DFT results

At the rev-vdW-DF2 level, HfZrN in Pmn2_1, #31 shows a near-Fermi-level density of states (DOS, window half-width ≈ 0.2 eV) of 0.487 states/eV per atom.
According to DFT-PBEsol, W2RhCo in I4/mmm has a near-Fermi-level density of states (DOS, window half-width ≈ 0.2 eV) of 0.514 states/eV per atom, a mean carrier speed at the Fermi energy of 6.346 10⁵ m/s, a Voigt–Reuss–Hill shear modulus of 146.1 GPa, a VRH Young's modulus of 379.3 GPa, a C11 of 420.7 GPa and a C12 of 314.4 GPa.
According to HSEsol, WGe in P213 has a near-Fermi-level density of states (DOS, window half-width ≈ 0.2 eV) of 0.454 states/eV per atom.
At the DFT-PBEsol level, RhPdAs in F-43m, #216 (lattice fixed to that of RhNiAs) shows a near-Fermi-level density of states (DOS, window half-width ≈ 0.2 eV) of 0.519 states/eV per atom, a mean carrier speed at the Fermi energy of 4.621 10⁵ m/s, a directionally averaged bare plasma frequency of 5.536 eV and a direction-averaged ρλ of 11.85 10⁻¹⁶ Ω m².
According to DFT-HSE06, Ti3Zn in P6_3/mmc, #194 has a near-Fermi-level density of states (DOS, window half-width ≈ 0.2 eV) of 0.972 states/eV per atom.
At the DFT-r2SCAN level, PdSnSe2 in R-3m shows a near-Fermi-level density of states (DOS, window half-width ≈ 0.2 eV) of 0.579 states/eV per atom, a mean carrier speed at the Fermi energy of 6.800 10⁵ m/s, a directionally averaged bare plasma frequency of 6.097 eV, a basal-plane Drude plasma energy ħω_p of 6.039 eV, an ωp ∥ c of 6.212 eV and a direction-averaged ρλ of 9.958 10⁻¹⁶ Ω m².
According to optB88-vdW, L11 PdAg in R-3m has a near-Fermi-level density of states (DOS, window half-width ≈ 0.2 eV) of 0.484 states/eV per atom, a mean carrier speed at the Fermi energy of 6.463 10⁵ m/s, a directionally averaged bare plasma frequency of 6.218 eV, a basal-plane Drude plasma energy ħω_p of 6.403 eV, an ωp ∥ c of 5.829 eV and a direction-averaged ρλ of 9.347 10⁻¹⁶ Ω m².
According to DFT-PBEsol, BaLa3Pd in Pm-3m has a near-Fermi-level density of states (DOS, window half-width ≈ 0.2 eV) of 2.354 states/eV per atom, a Voigt–Reuss–Hill shear modulus of 6.57 GPa, a VRH Young's modulus of 18.55 GPa, a C11 of 48.23 GPa, a C12 of 27.98 GPa and a C44 of 4.89 GPa.
According to AM05, SrAg2GaSn in I4mm, #107 (lattice fixed to that of SrAg2GaGe) has a near-Fermi-level density of states (DOS, window half-width ≈ 0.2 eV) of 0.395 states/eV per atom.
At the DFT-HSE06 level, Y3AsTe2 in P-3m1 (+0.75% biaxial strain in the (0001) plane) shows a near-Fermi-level density of states (DOS, window half-width ≈ 0.2 eV) of 0.396 states/eV per atom, a strain energy per atom of 0.969 meV/atom and a mean in-plane stress (negative in compression) of 0.751 GPa.
According to DFT-HSE06, CdPt2Si2 in C2/m, #12 has a near-Fermi-level density of states (DOS, window half-width ≈ 0.2 eV) of 0.259 states/eV per atom.
At the rev-vdW-DF2 level, MgLaNi2Zn2 in P-3m1, #164 shows a near-Fermi-level density of states (DOS, window half-width ≈ 0.2 eV) of 0.497 states/eV per atom.
According to r²SCAN+D3(BJ)-ATM, Hf2IrRh in Fm-3m, #225 has a near-Fermi-level density of states (DOS, window half-width ≈ 0.2 eV) of 0.780 states/eV per atom and a mean carrier speed at the Fermi energy of 5.236 10⁵ m/s.
At the DFT-PBEsol level, Hf2TaRu in P4/mmm, #123 shows a near-Fermi-level density of states (DOS, window half-width ≈ 0.2 eV) of 0.887 states/eV per atom, a mean carrier speed at the Fermi energy of 4.433 10⁵ m/s, a Voigt–Reuss–Hill shear modulus of 80.54 GPa, a VRH Young's modulus of 209.4 GPa, a C11 of 298.8 GPa and a C12 of 113.3 GPa.
According to DFT-HSE06, NaIr2 in Fd-3m, #227 has a near-Fermi-level density of states (DOS, window half-width ≈ 0.2 eV) of 0.607 states/eV per atom, a Voigt–Reuss–Hill shear modulus of 57.74 GPa, a VRH Young's modulus of 155.8 GPa, a C11 of 230.8 GPa, a C12 of 142.4 GPa and a C44 of 69.02 GPa.
According to DFT-PBEsol, HfV2SiC4 in P3m1 (on the lattice of HfCr2SiC4) has a near-Fermi-level density of states (DOS, window half-width ≈ 0.2 eV) of 0.609 states/eV per atom.